Relaxed structures from a DFT study of interstitial H near the interface of amorphous HfO2 on amorphous Al2O3

They can include metastable forms and reference structures, such as a clean host or a free molecule. Learned potentials proposed many of the starting structures, and made any amorphous part.

A periodic cell (Al104HHf80O316, charge +1), relaxed in HSE06:
501
Lattice="11 11 0 -11 11 0 0 0 23.3476" pbc="T T T"
Al 3.307 7.173 0.033
Al 3.317 18.166 0.013
O 0.752 4.522 0.143
Hf 0.049 6.559 0.238
O 0.764 15.523 0.163
Hf 0.053 17.559 0.257
Hf 1.2 20.517 0.315
Hf 1.186 9.507 0.355
Hf -6.301 13.29 0.437
Hf 4.699 13.293 0.431
O -1.331 3.083 0.503
O 3.761 5.464 0.536
O -8.588 11.191 0.504
O -1.319 14.074 0.518
O 3.768 16.459 0.522
O -3.864 7.25 0.622
O 7.123 7.266 0.617
O 2.411 11.172 0.551
Hf -2.822 12.839 0.804
Hf 8.164 12.844 0.781
Hf -6.474 9.991 0.962
Hf 4.507 10.005 0.989
O -0.931 8.243 1.143
Hf -2.929 8.936 1.064
Hf 8.061 8.951 1.067
O 1.742 7.611 1.178
O 1.74 18.629 1.163
O -0.964 19.221 1.154
O -6.573 7.824 1.326
O 4.411 7.834 1.35
O -2.408 10.977 1.466
O 8.585 10.992 1.46
O -3.534 4.976 1.59
O -3.532 15.995 1.601
O 0.982 1.951 1.663
O 1.004 12.952 1.691
Hf 5.361 5.805 1.848
O -4.676 9.813 1.789
O 6.316 9.835 1.789
Hf -5.646 5.823 1.856
O -0.819 5.649 2.008
O -6.591 12.131 1.998
O 4.401 12.139 1.998
O -5.934 14.742 1.955
O 5.057 14.754 1.953
O -0.82 16.632 2.016
Hf 0.053 3.774 2.131
Hf 0.081 14.78 2.162
O 0.852 20.911 2.314
O 0.879 9.862 2.362
O -7.596 9.927 2.61
O -3.928 12.754 2.633
O 7.051 12.768 2.592
O 3.435 9.932 2.685
Hf -8.671 11.718 2.724
Hf 2.362 11.732 2.76
O 1.641 4.406 3.019
Hf 2.898 7.995 3.089
Hf -0.34 8.334 3.145
O 1.628 15.439 3.08
Hf 2.896 18.998 3.067
Hf -0.349 19.406 3.138
O -2.545 9.02 3.152
O 8.44 9.057 3.155
Hf -2.573 5.274 3.329
O 3.912 6.277 3.341
Hf -2.546 16.283 3.338
O 3.895 17.277 3.311
Hf -3.599 10.872 3.352
Hf 7.386 10.907 3.351
O -1.452 3.497 3.535
O -4.399 6.465 3.503
O -1.466 14.493 3.532
O -4.408 17.469 3.493
O 1.178 7.182 3.712
Hf -5.712 13.603 3.666
Hf 5.303 13.645 3.658
O 1.156 18.257 3.708
O -7.539 12.814 4.108
O 3.496 12.841 4.135
O -1.566 6.964 4.192
O -1.566 18.003 4.165
O -3.901 3.965 4.334
O -3.928 14.978 4.331
O -9.754 11.836 4.424
O -2.037 11.548 4.48
O 8.964 11.576 4.476
O 1.28 11.864 4.451
Hf 2.596 5.11 4.559
O -6.495 15.223 4.57
O 4.537 15.246 4.609
Hf 2.641 16.15 4.619
Hf -3.514 7.937 4.746
Hf 7.482 7.956 4.723
O -4.625 9.748 4.718
O 6.338 9.748 4.691
O -7.74 8.532 4.941
O 3.239 8.454 5.005
O -0.214 9.149 4.983
Hf -2.624 13.498 5.032
O -0.25 20.178 4.993
O 6.467 12.567 5.144
Hf 8.401 13.518 5.054
O -4.552 12.577 5.186
Hf -0.228 11.113 5.47
Hf 10.756 11.123 5.494
Hf -5.219 16.552 5.514
O 1.861 3.506 5.551
Hf -5.26 5.566 5.647
O 1.924 14.521 5.581
O -3.225 6.039 5.739
O -3.203 17.038 5.67
O 5.76 7.56 5.847
O -5.207 7.593 5.888
Hf -6.339 9.295 6.033
Hf 4.671 9.287 6.005
Hf -8.389 12.605 6.05
O 1.373 17.078 6.045
O 1.42 6.067 6.059
Hf -0.425 7.208 6.095
O -6.818 11.266 6.098
O 4.182 11.261 6.079
Hf 2.633 12.63 6.093
O -0.894 16.117 6.125
Hf -0.415 18.202 6.064
O -0.709 2.085 6.188
O -0.879 5.131 6.155
O -2.414 8.629 6.233
O 8.535 8.65 6.228
O -0.719 13.06 6.152
O 3.842 16.87 6.482
O 3.885 5.641 6.615
O -9.599 11.039 6.828
O 1.411 11.022 6.823
O -6.718 13.773 6.831
O -2.858 3.204 6.908
O -2.844 14.181 6.885
Hf 0.677 4.154 7.045
O 4.368 13.833 6.982
Hf 0.678 15.164 7.024
Hf 5.663 12.265 7.166
O 0.964 8.201 7.346
Hf -5.379 12.267 7.27
O 0.944 19.229 7.32
O 9.909 10.643 7.434
O -1.107 10.653 7.401
O -4.67 16.001 7.408
Hf -2.545 16.119 7.444
O -4.689 5.023 7.522
Hf -2.543 5.141 7.48
O 7.741 11.848 7.502
Hf 2.618 6.951 7.628
Hf -3.082 9.867 7.585
Hf 7.938 9.863 7.61
O -3.303 11.865 7.616
O -5.115 10.146 7.682
O 5.888 10.14 7.669
Hf 2.594 17.991 7.666
O 1.643 2.464 7.842
O 1.607 13.439 7.825
O -1.404 17.963 7.824
O -1.386 6.96 7.859
O -7.283 8.732 7.857
O 3.74 8.68 7.856
Hf -1.561 1.823 8.089
Hf -1.556 12.805 8.062
Hf -6.33 15.187 8.216
O -0.9 3.83 8.432
O 1.554 5.379 8.446
Hf 0.639 9.959 8.357
O -0.892 14.809 8.397
O 1.516 16.378 8.411
Hf 0.659 20.957 8.377
O 3.868 11.832 8.641
Hf 4.904 15.051 8.608
O -7.097 11.856 8.668
O 6.01 13.371 8.916
O -5.121 13.666 8.913
O 4.114 5.952 9.259
O 4.141 16.914 9.306
O 0.012 0.853 9.383
O -2.626 9.252 9.365
O 8.425 9.261 9.395
Hf 4.306 10.008 9.383
O 0.017 11.822 9.368
O -2.614 5.511 9.526
Hf -6.693 10.006 9.463
O -2.574 16.471 9.491
Hf -8.794 12.683 9.639
Hf 2.211 12.696 9.614
O 3.308 3.53 9.664
O -8.867 10.399 9.741
O 2.132 10.355 9.714
O 3.212 14.528 9.666
Hf -1.564 18.327 9.84
Hf -1.577 7.366 9.869
O 0.028 8.681 9.919
O 2.281 18.335 9.94
O 0.015 19.678 9.92
O -2.116 2.204 10.005
O -5.233 8.527 10.025
O 5.808 8.487 9.976
O -2.081 13.192 9.983
O 2.314 7.297 10.139
Hf 2.288 5.197 10.303
Hf 2.231 16.247 10.286
O 5.892 10.963 10.402
O -5.14 11.076 10.416
Hf -1.423 4.091 10.523
O 0.84 14.785 10.54
Hf -1.36 15.057 10.463
O 0.886 3.78 10.554
Hf 4.49 7.286 10.794
O 5.622 14.991 10.786
Hf -6.486 7.193 10.86
Hf 5.612 12.913 10.871
Hf -5.524 13.153 10.875
O -0.507 6.041 11.012
O -0.482 17.036 11.003
Hf 7.274 9.617 11.077
Hf -3.784 9.687 11.06
O 3.669 9.09 11.226
O 3.729 12.492 11.235
Hf -0.804 0.897 11.313
O -7.377 9.009 11.25
Hf 1.539 8.979 11.349
Hf -0.801 11.889 11.299
O -7.346 12.486 11.256
O -2.711 18.79 11.429
Hf 1.516 19.907 11.371
O -2.629 7.914 11.49
O -5.644 15.043 11.468
O 1.256 1.463 11.636
O 1.302 12.455 11.59
H -3.73 15.366 11.652
O -2.695 11.259 11.758
O 8.254 11.295 11.771
O -2.778 4.449 12.034
Al -4.505 4.781 12.05
O -4.873 6.52 12.004
O -2.812 15.325 11.967
O 3.218 16.974 12.004
O -0.814 2.787 12.113
O 3.387 5.862 12.126
O -0.009 10.141 12.101
O -0.802 13.756 12.104
O -0.028 21.134 12.097
Al 0.894 3.21 12.241
O 5.907 6.686 12.185
Al 0.905 14.191 12.224
Al 2.755 12.209 12.726
O -4.539 12.92 12.676
O 6.461 13.064 12.704
Al 5.17 5.181 12.769
Al -0.29 6.281 12.753
O 1.088 7.465 12.811
Al -8.278 12.206 12.757
Al -0.262 17.247 12.76
O 1.089 18.448 12.819
Al -3.535 7.359 12.944
Al -3.547 18.294 12.947
O -4.191 9.117 12.98
O 6.935 9.102 13.011
O 0.727 4.848 13.091
O 0.685 15.784 13.094
O 2.137 10.428 13.204
O -8.892 10.452 13.241
Al -2.911 12.288 13.316
Al 8.108 12.328 13.338
O 2.255 2.933 13.378
O 2.264 13.907 13.361
O -1.979 17.246 13.49
O -1.945 6.335 13.554
Al 2.552 6.659 13.579
O 4.244 11.629 13.649
Al 2.726 17.599 13.626
O -6.79 11.652 13.686
O -1.173 11.749 13.662
O 9.841 11.774 13.651
O -4.441 4.593 13.842
Al -10.674 10.676 13.871
Al 0.329 10.675 13.87
O -4.509 15.546 13.915
Al -2.748 15.497 13.874
Al -2.656 4.543 13.959
O 3.517 8.121 13.985
O -7.486 8.193 14
Al -5.36 12.494 14.19
Al 5.619 12.532 14.195
O -2.376 2.813 14.288
Al -7.434 10.016 14.28
Al 3.583 9.993 14.255
O -2.4 13.795 14.26
O 4.463 5.682 14.425
O 7.016 11.461 14.536
O 4.362 16.858 14.464
O -3.968 11.43 14.57
Al 1.548 4.093 14.696
O -4.257 7.329 14.717
O 6.742 7.271 14.73
Al -4.177 9.664 14.672
Al 6.836 9.69 14.671
Al 1.522 15.078 14.679
O 0.87 1.203 14.899
Al -0.779 2.125 14.905
O 0.868 12.191 14.865
Al -0.8 13.118 14.885
Al -6.129 7.522 15.008
Al 4.899 7.483 14.974
O 2.017 5.84 15.083
Al 5.364 15.598 15.119
O 1.944 16.827 15.075
O 5.157 9.45 15.236
O -0.175 9.623 15.199
O -0.21 20.639 15.202
O -0.157 3.824 15.312
O -5.841 9.486 15.299
O -0.17 14.793 15.325
Al -5.549 15.476 15.311
O 5.218 13.787 15.389
O -5.744 13.683 15.5
O 8.203 9.147 15.646
O -2.77 9.152 15.622
O -2.583 5.2 15.784
O -7.912 10.816 15.808
O 3.07 10.794 15.77
O -2.608 16.182 15.792
Al -2.788 7.28 15.864
Al -2.812 18.256 15.887
O 2.416 3.196 16.003
Al -8.801 12.345 16.047
Al 2.181 12.333 16.028
O 2.396 14.18 15.986
O -1.01 7.065 16.193
O -1.03 18.058 16.159
O -1.346 12.209 16.307
O 9.628 12.202 16.299
Al -0.751 5.184 16.43
Al -1.691 10.408 16.35
Al 9.304 10.399 16.353
Al -0.776 16.161 16.404
Al 0.056 8.45 16.5
Al 0.032 19.44 16.485
O 4.319 7.235 16.623
O -6.719 7.305 16.665
Al 2.308 6.254 16.83
Al 2.258 17.246 16.81
O 5.826 15.88 16.867
Al -6.679 10.267 17.036
Al 4.318 10.315 17.009
O -5.126 15.867 16.971
O 1.598 18.91 17.149
O 1.632 7.916 17.155
Al 5.509 13.392 17.159
Al -3.388 4.688 17.323
O 0.746 5.491 17.337
O 5.317 11.709 17.343
Al -5.458 13.3 17.274
O 0.696 16.494 17.342
O -3.738 13.828 17.42
O 7.246 13.861 17.353
Al -3.328 15.652 17.372
O -3.65 7.123 17.455
O -5.637 11.622 17.534
Al 8.503 12.655 17.547
O -3.646 18.131 17.485
O -0.642 9.698 17.621
O -2.975 10.985 17.605
O 8.004 10.978 17.599
Al -2.445 12.653 17.577
O -0.66 20.684 17.623
O 2.479 12.531 17.737
Al 2.555 3.378 17.796
Al -5.397 7.572 17.783
Al 5.607 7.579 17.783
O -8.477 12.545 17.752
Al 2.525 14.37 17.778
O -1.398 4.393 17.932
O 3.21 5.151 17.919
O -1.437 15.366 17.927
O 3.167 16.154 17.895
O -5.512 9.272 18.009
O 5.506 9.303 17.961
O -8.073 10.059 18.214
O 2.951 10.068 18.207
O 4.401 14.153 18.403
Al 4.877 15.963 18.443
Al 4.913 4.958 18.512
O -6.575 14.138 18.454
Al -4.226 10.318 18.628
Al 2.102 8.66 18.696
Al 6.828 10.258 18.657
Al 2.087 19.643 18.69
O 1.174 3.531 18.944
O 1.15 14.531 18.938
Al 0.166 5.031 19.015
Al 0.154 16.043 19.022
O -1.871 2.054 19.114
O -3.382 5.132 19.063
O -3.374 16.123 19.109
O -5.702 6.56 19.156
O 5.312 6.585 19.179
Al -3.004 7.003 19.247
Al -0.318 10.375 19.231
O -1.835 13.044 19.155
Al -0.316 21.375 19.223
Al -8.317 11.502 19.259
Al 2.67 11.509 19.253
Al -3.004 17.974 19.277
O -3.399 8.902 19.444
O -1.289 6.915 19.499
O 7.612 8.869 19.475
O -10.151 11.634 19.538
O -1.284 17.887 19.512
Al -2.186 3.844 19.568
O 0.847 11.631 19.557
Al -2.178 14.829 19.607
O 0.668 8.989 19.675
O 0.658 19.986 19.68
O 3.043 18.923 19.95
O 1.107 6.253 19.961
O 3.048 7.924 19.954
O 1.112 17.255 19.958
O -4.3 11.436 20.102
O 6.686 11.425 20.073
Al 0.991 2.301 20.196
Al 0.985 13.307 20.201
O -8.259 12.988 20.301
O 2.741 13.001 20.274
O -5.658 15.449 20.298
O 5.343 15.435 20.263
O -1.552 10.77 20.396
O 9.438 10.784 20.373
Al -7.038 14.211 20.421
Al 3.966 14.217 20.393
O -0.736 4.225 20.533
Al -0.007 7.557 20.453
O -7.215 10.649 20.533
O 3.767 10.651 20.538
Al -2.733 12.266 20.531
Al 8.252 12.279 20.503
Al -0.005 18.551 20.462
O -0.727 15.226 20.552
Al 2.68 6.32 20.788
O 7.826 14.038 20.833
Al 2.687 17.316 20.782
O -3.173 14.028 20.856
Al -5.27 6.102 20.959
Al 5.725 6.111 20.998
O -3.751 7.024 20.961
O -3.742 18.009 21.002
O 2.973 4.545 21.13
Al -7.017 8.892 21.133
O 2.977 15.54 21.124
Al 7.238 8.749 21.188
Al -3.756 8.766 21.157
Al 3.97 8.898 21.151
Al 5.274 11.313 21.25
Al -5.714 11.309 21.257
O -5.937 13.259 21.443
O 5.061 13.25 21.419
O -5.342 9.39 21.543
O 5.653 9.391 21.531
Al 6.383 14.501 21.622
O -6.674 6.973 21.704
O 4.319 6.981 21.725
Al -4.609 14.499 21.653
O 0.481 2.425 21.906
O 0.491 13.422 21.92
Al -1.455 10.63 22.139
Al 9.535 10.641 22.117
O 0.066 8.083 22.163
O 0.068 19.083 22.172
Al -0.623 3.882 22.341
O -2.509 12.02 22.311
O 8.472 12.025 22.287
O -4.578 5.113 22.375
O 1.942 6.362 22.437
O -2.623 9.318 22.419
O 8.377 9.327 22.421
Al -0.613 14.877 22.365
O -4.59 16.111 22.414
O 1.943 17.357 22.432
O -1.554 5.541 22.719
O -1.55 16.54 22.732
O -7.871 8.977 22.776
O 3.118 8.981 22.794
Al 2.509 4.583 22.906
O -10.929 10.952 22.864
O 0.077 10.956 22.896
Al 2.513 15.577 22.9
O -5.821 11.403 23.033
O 5.16 11.4 23.03
O -8.167 13.824 23.236
O 2.833 13.813 23.234
Al 1.356 1.583 23.274
Al -3.219 5.724 23.333
Al 1.354 12.572 23.298
O -4.37 13.733 23.307
O 6.619 13.743 23.283
Al -3.213 16.738 23.343

A periodic cell (Al104HHf80O316, net moment 1 μB), relaxed in HSE06:
501
Lattice="11 11 0 -11 11 0 0 0 23.3476" pbc="T T T"
Al 3.317 7.173 0.018
Al 3.317 18.171 0.017
O 0.762 4.527 0.147
O 0.762 15.525 0.15
Hf 0.051 6.563 0.245
Hf 0.049 17.561 0.244
Hf 1.197 9.519 0.344
Hf 1.201 20.521 0.329
Hf -6.297 13.293 0.434
Hf 4.701 13.293 0.432
O -1.322 3.076 0.504
O 3.766 5.465 0.526
O -8.585 11.189 0.511
O 2.413 11.186 0.524
O -1.32 14.072 0.508
O 3.766 16.462 0.524
O -3.855 7.269 0.605
O 7.135 7.269 0.597
Hf -2.826 12.841 0.798
Hf 8.172 12.841 0.793
Hf -6.473 9.999 0.971
Hf 4.522 10 0.972
Hf -2.924 8.948 1.082
Hf 8.066 8.95 1.081
O -0.955 19.225 1.145
O 1.749 7.623 1.159
O -0.939 8.232 1.155
O 1.743 18.626 1.157
O -6.572 7.824 1.331
O 4.427 7.829 1.333
O -2.402 10.985 1.471
O 8.594 10.986 1.46
O -3.536 4.984 1.579
O -3.535 15.987 1.58
O 1.003 1.954 1.675
O 1.006 12.954 1.685
O -4.676 9.826 1.802
O 6.319 9.833 1.802
Hf -5.651 5.813 1.859
Hf 5.355 5.814 1.858
O -0.82 5.639 2.004
O -6.6 12.135 1.992
O 4.4 12.142 1.995
O -5.94 14.748 1.956
O 5.058 14.751 1.957
O -0.819 16.634 2.002
Hf 0.079 3.78 2.146
Hf 0.076 14.782 2.155
O 0.863 9.883 2.344
O 0.855 20.897 2.321
O -7.595 9.927 2.616
O 3.414 9.931 2.626
O -3.948 12.752 2.603
O 7.052 12.757 2.592
Hf -8.655 11.725 2.747
Hf 2.356 11.73 2.757
O 1.634 4.421 3.059
Hf 2.9 7.99 3.06
O 1.628 15.421 3.077
Hf 2.897 18.988 3.062
Hf -0.345 19.377 3.135
Hf -0.34 8.363 3.155
O -2.549 9.032 3.165
O 8.447 9.044 3.161
Hf -2.565 5.263 3.313
O 3.901 6.269 3.322
Hf -2.568 16.27 3.321
O 3.897 17.263 3.313
Hf -3.595 10.893 3.371
Hf 7.397 10.899 3.374
O -1.448 3.489 3.524
O -4.393 6.458 3.497
O -1.461 14.486 3.525
O -4.395 17.466 3.485
O 1.175 7.21 3.697
Hf -5.702 13.625 3.663
Hf 5.307 13.627 3.66
O 1.165 18.229 3.696
O -7.508 12.815 4.13
O 3.502 12.821 4.14
O -1.578 6.958 4.184
O -1.577 17.969 4.163
O -3.892 3.96 4.332
O -3.911 14.965 4.332
O -9.73 11.853 4.445
O -2.022 11.573 4.483
O 8.99 11.582 4.458
O 1.285 11.85 4.458
Hf 2.61 5.143 4.615
O -6.488 15.219 4.611
O 4.537 15.223 4.618
Hf 2.633 16.132 4.623
Hf -3.527 7.925 4.74
Hf 7.483 7.934 4.742
O -4.618 9.748 4.731
O 6.371 9.746 4.727
O -7.746 8.538 4.928
O 3.238 8.542 4.932
O -0.236 9.163 4.987
Hf 8.411 13.513 5.049
O -0.225 20.173 4.963
O 6.483 12.542 5.127
Hf -2.604 13.52 5.061
O -4.534 12.563 5.152
Hf -0.22 11.115 5.49
Hf 10.771 11.106 5.49
O 1.9 3.504 5.575
O 1.929 14.499 5.59
Hf -5.277 16.548 5.624
Hf -5.272 5.549 5.658
O -3.248 17.041 5.73
O -3.248 6.041 5.77
O 5.766 7.574 5.845
O -5.222 7.583 5.871
O 1.317 6.04 6.047
Hf -6.342 9.277 6.023
Hf 4.66 9.267 6.008
O 1.34 17.04 6.034
O -0.951 5.065 6.134
Hf -0.486 7.169 6.09
O -6.811 11.259 6.091
O 4.205 11.252 6.083
Hf -8.367 12.618 6.091
Hf 2.653 12.619 6.113
O -0.937 16.082 6.114
Hf -0.448 18.179 6.056
O -0.715 2.079 6.197
O -2.414 8.595 6.235
O -0.708 13.08 6.183
O -2.383 19.6 6.215
O 3.804 5.872 6.444
O 3.822 16.887 6.442
O -9.58 11.024 6.829
O 1.422 11.01 6.841
O -2.912 3.134 6.921
O -2.878 14.191 6.917
Hf 0.624 4.101 7.018
O -6.654 13.803 7.005
O 4.379 13.79 7.014
Hf 0.64 15.129 7.014
Hf -5.343 12.234 7.193
Hf 5.693 12.214 7.167
O 0.907 8.193 7.325
O 0.948 19.217 7.282
O -1.093 10.625 7.412
O 9.917 10.6 7.402
O -4.72 4.977 7.528
Hf -2.573 5.083 7.493
O 7.728 11.747 7.511
O -3.262 11.827 7.507
O -4.736 15.993 7.498
Hf -2.572 16.144 7.476
Hf 2.545 6.934 7.641
Hf -3.067 9.837 7.583
Hf 2.554 17.959 7.639
Hf 7.932 9.727 7.66
O -5.104 10.117 7.685
O 5.862 10.105 7.716
O 1.614 2.422 7.833
O -7.281 8.688 7.833
O 3.692 8.67 7.822
O 1.604 13.418 7.836
O -1.313 17.902 7.85
O -1.41 6.902 7.866
Hf -1.596 1.751 8.083
Hf -1.569 12.816 8.087
O -0.945 3.78 8.422
O 1.483 5.331 8.404
Hf 0.636 9.93 8.365
O -0.912 14.81 8.422
O 1.547 16.317 8.384
Hf 0.642 20.926 8.357
Hf -6.118 15.022 8.616
O -7.121 11.782 8.684
O 3.842 11.771 8.659
Hf 4.916 14.984 8.656
O -5 13.355 8.934
O 6.005 13.284 8.956
H 6.434 7.959 9.18
O 4.108 5.892 9.294
O 4.174 16.853 9.333
O 0.012 0.817 9.367
O -2.606 9.227 9.37
Hf -6.719 9.917 9.424
Hf 4.262 9.938 9.359
O 0.01 11.807 9.375
O -2.623 5.464 9.542
O 8.545 9.514 9.528
O -2.63 16.457 9.521
Hf -8.792 12.636 9.609
Hf 2.207 12.653 9.613
O 3.175 3.509 9.68
O -8.877 10.334 9.741
O 2.128 10.311 9.75
O 3.195 14.486 9.678
Hf -1.643 18.364 9.824
Hf -1.57 7.316 9.869
O 5.852 8.353 9.897
O 0.004 8.665 9.932
O 2.273 18.29 9.897
O 0.015 19.65 9.901
O -2.128 2.15 9.999
O 2.244 7.289 9.978
O -5.21 8.457 10.024
O -2.107 13.179 9.999
Hf 2.156 5.198 10.28
Hf 2.235 16.221 10.269
O -5.155 10.939 10.44
Hf -1.43 4.033 10.523
O 5.821 10.858 10.477
Hf -1.415 15.088 10.518
O 0.765 3.774 10.568
O 0.791 14.841 10.574
O 5.633 14.929 10.802
O -5.403 14.986 10.792
Hf -6.459 7.132 10.871
Hf 4.451 7.078 10.901
Hf 5.613 12.844 10.907
Hf -5.427 12.89 10.877
O -0.478 6.03 11.012
O -0.567 17.072 11.014
Hf -3.75 9.6 11.067
O -7.379 8.945 11.229
O 3.719 8.935 11.185
Hf 7.333 9.7 11.151
O 3.72 12.483 11.249
Hf -0.8 0.842 11.287
Hf -0.812 11.87 11.296
O -7.309 12.498 11.254
Hf 1.505 19.872 11.332
Hf 1.529 8.898 11.352
O -2.63 7.855 11.492
O -2.698 18.879 11.473
O 1.265 1.442 11.592
O 1.284 12.471 11.582
O -2.753 11.271 11.761
O 8.228 11.348 11.834
O 3.198 5.909 12.023
O -4.859 6.468 12.018
O 6.101 6.496 12.025
O -2.773 15.434 12.043
O 3.207 16.953 12.01
O -0.849 2.691 12.12
O -2.759 4.416 12.055
Al -4.488 4.724 12.066
O -0.009 10.12 12.095
O -0.834 13.719 12.113
Al -4.5 15.752 12.05
O -0.036 21.109 12.108
Al 0.852 3.166 12.241
Al 0.864 14.204 12.229
Al -8.276 12.204 12.737
Al 2.733 12.226 12.731
O -4.546 13.066 12.692
O 6.455 13.087 12.736
Al -0.256 6.261 12.767
O 1.118 7.437 12.825
Al -0.286 17.278 12.755
O 1.1 18.44 12.809
Al -3.523 7.31 12.97
O -4.166 9.076 12.992
O 6.853 9.107 13.037
Al -3.546 18.327 12.973
O 0.633 4.764 13.113
O 0.61 15.787 13.118
O -8.89 10.467 13.231
O 2.136 10.452 13.192
Al -2.893 12.321 13.319
O 2.219 2.897 13.371
Al 8.123 12.362 13.381
O 2.23 13.928 13.358
O -1.933 6.322 13.56
Al 2.724 6.598 13.642
O -6.764 11.642 13.649
O -1.965 17.347 13.559
Al 2.725 17.609 13.624
O -1.181 11.734 13.663
O 4.231 11.661 13.669
O 9.821 11.735 13.71
O -4.441 15.589 13.843
O -4.421 4.597 13.861
Al 0.332 10.668 13.86
Al 0.326 21.668 13.882
Al -2.633 4.549 13.977
O -7.482 8.198 14.003
O 3.535 8.191 13.979
Al -2.651 15.537 13.957
Al -5.381 12.535 14.192
Al 5.611 12.551 14.224
O -2.361 2.823 14.326
Al -7.437 10.02 14.266
Al 3.568 10.021 14.262
O -2.384 13.801 14.281
O 4.35 5.862 14.489
O -3.989 11.457 14.514
O 4.364 16.875 14.481
O 7.011 11.485 14.56
Al 1.511 4.078 14.688
O -4.253 7.303 14.738
O 6.729 7.293 14.742
Al -4.175 9.69 14.659
Al 6.822 9.719 14.698
Al 1.501 15.09 14.68
O 0.86 1.194 14.911
Al -0.774 2.11 14.938
O 0.861 12.195 14.867
Al -0.792 13.111 14.895
Al -6.121 7.538 15.019
Al 4.881 7.528 15.018
O 1.93 5.832 15.082
Al -5.627 15.607 15.125
Al 5.38 15.626 15.131
O 1.94 16.836 15.072
O -0.184 9.632 15.2
O -0.193 20.627 15.217
O -5.832 9.495 15.285
O 5.156 9.502 15.291
O -0.183 14.796 15.347
O -0.168 3.803 15.364
O -5.779 13.797 15.384
O 5.21 13.824 15.395
O -2.78 9.169 15.614
O 8.212 9.165 15.633
O -2.584 5.206 15.801
O -7.929 10.813 15.784
O 3.041 10.796 15.777
O -2.591 16.191 15.787
Al -2.798 7.292 15.885
Al -2.805 18.282 15.874
O 2.404 3.195 15.993
Al -8.806 12.344 16.045
Al 2.177 12.34 16.033
O 2.382 14.191 15.986
O -1.024 7.076 16.203
O -1.033 18.065 16.201
Al -1.683 10.408 16.341
O -1.364 12.204 16.305
O 9.638 12.203 16.336
Al -0.764 5.181 16.442
Al 9.316 10.406 16.354
Al -0.771 16.171 16.43
Al 0.049 8.453 16.496
Al 0.038 19.441 16.506
O -6.69 7.35 16.684
O 4.309 7.351 16.683
Al 2.254 6.25 16.817
Al 2.251 17.25 16.808
O -5.161 15.879 16.873
O 5.844 15.893 16.881
Al -6.656 10.309 17.002
Al 4.332 10.31 16.994
O 1.616 7.92 17.149
Al -5.496 13.404 17.156
Al 5.496 13.414 17.158
O 1.61 18.916 17.152
Al -3.374 4.666 17.335
O -5.7 11.731 17.331
O 5.277 11.742 17.292
Al -3.375 15.659 17.326
O 0.71 5.505 17.364
O -3.755 13.848 17.357
O 7.239 13.854 17.366
O 0.707 16.497 17.35
O -3.641 7.164 17.483
O -3.644 18.155 17.478
O -0.648 9.702 17.622
O -2.986 10.974 17.6
O 8.002 10.973 17.605
Al -2.49 12.652 17.552
Al 8.497 12.65 17.565
O -0.659 20.69 17.635
O 2.47 12.548 17.741
Al 2.535 3.388 17.785
Al -5.382 7.625 17.807
Al 5.617 7.629 17.807
O -8.518 12.551 17.752
Al 2.525 14.386 17.776
O -1.422 4.379 17.939
O 3.184 5.177 17.895
O -1.425 15.374 17.931
O 3.18 16.175 17.885
O -5.471 9.343 18.019
O 5.529 9.349 18.015
O -8.042 10.07 18.202
O 2.958 10.072 18.203
Al 4.895 4.987 18.445
O -6.597 14.172 18.408
O 4.396 14.174 18.409
Al 4.888 15.99 18.444
Al 2.112 8.66 18.683
Al 6.877 10.244 18.701
Al -4.129 10.258 18.69
Al 2.112 19.658 18.683
O 1.161 14.546 18.949
O 1.165 3.546 18.953
Al 0.15 5.048 19.039
Al 0.147 16.049 19.031
O -1.873 2.052 19.129
O -3.385 5.131 19.073
O -1.87 13.048 19.123
O -3.388 16.122 19.065
O -5.688 6.588 19.168
O 5.317 6.588 19.167
Al -0.307 10.381 19.228
Al -8.312 11.51 19.249
Al 2.683 11.513 19.245
Al -0.306 21.379 19.233
Al -2.988 6.976 19.266
Al -2.99 17.964 19.263
O -1.269 6.875 19.509
O -3.345 8.869 19.496
O 7.655 8.856 19.498
O -1.268 17.863 19.503
Al -2.185 3.84 19.581
O -10.14 11.633 19.559
O 0.856 11.636 19.558
Al -2.185 14.835 19.576
O 0.671 8.988 19.666
O 0.673 19.985 19.669
O 3.053 7.93 19.947
O 3.053 18.929 19.949
O 1.119 6.256 19.967
O 1.121 17.254 19.961
O -4.294 11.432 20.086
O 6.703 11.431 20.083
Al 1.006 2.307 20.199
Al 1.002 13.311 20.2
O -8.243 12.999 20.282
O 2.754 13.001 20.276
O -5.649 15.446 20.262
O 5.349 15.447 20.261
O -1.549 10.785 20.385
O 9.447 10.784 20.383
Al -7.023 14.223 20.388
Al 3.975 14.224 20.384
O -0.739 4.225 20.546
Al 0.006 7.558 20.456
O -7.214 10.653 20.534
O 3.781 10.654 20.533
Al -2.734 12.281 20.522
Al 8.263 12.283 20.523
O -0.738 15.22 20.543
Al 0.005 18.552 20.452
Al 2.693 6.322 20.783
O -3.168 14.039 20.846
O 7.83 14.041 20.848
Al 2.693 17.321 20.782
Al -5.272 6.101 20.971
Al 5.726 6.098 20.974
O -3.736 6.997 20.988
O -3.734 17.986 20.988
O 2.988 4.547 21.122
Al -7.014 8.898 21.138
Al 3.982 8.901 21.139
O 2.986 15.545 21.121
Al -3.746 8.733 21.203
Al 7.251 8.722 21.207
Al -5.712 11.316 21.248
Al 5.284 11.317 21.246
O -5.93 13.256 21.417
O 5.068 13.256 21.414
O -5.331 9.387 21.528
O 5.667 9.385 21.523
Al -4.611 14.498 21.636
Al 6.385 14.501 21.634
O -6.671 6.978 21.71
O 4.328 6.979 21.71
O 0.495 2.429 21.91
O 0.495 13.427 21.913
Al -1.456 10.638 22.13
Al 9.539 10.635 22.128
O 0.066 8.087 22.164
O 0.064 19.081 22.159
O -2.518 12.022 22.301
O 8.479 12.021 22.297
Al -0.617 3.881 22.353
O -4.593 5.11 22.392
O 1.948 6.363 22.429
O -2.611 9.323 22.431
O 8.384 9.321 22.429
Al -0.618 14.879 22.355
O -4.597 16.106 22.395
O 1.948 17.362 22.428
O -1.551 5.544 22.723
O -1.553 16.539 22.721
O -7.864 8.981 22.781
O 3.133 8.983 22.782
Al 2.517 4.585 22.897
O -10.926 10.954 22.872
O 0.074 10.957 22.886
Al 2.514 15.582 22.896
O -5.821 11.403 23.026
O 5.173 11.403 23.024
O -8.16 13.825 23.23
O 2.838 13.822 23.231
Al 1.365 1.585 23.283
Al -3.219 5.736 23.325
Al 1.361 12.583 23.291
O -4.372 13.734 23.292
O 6.624 13.737 23.289
Al -3.22 16.736 23.325
